Formula & Symmetry & Functional & Average distance between Cd and its 10 nearest neighbours [angstrom] & Average distance between Hg and its 10 nearest neighbours [angstrom] \\
\hline
Pd2Cd3HgAl2 & Pm & DFT-PBEsol & 2.961 & 2.934 \\